First-principles data

Calculations on diffusion of the O vacancy along the Σ5 (210)[001] symmetric tilt grain boundary in rock-salt MgO (charge state q = 0) with r²SCAN (remark: not checked against measurements; not relaxed in its magnetic state) yield a segregation energy from the same defect in bulk MgO (negative if bound) of -0.63 eV.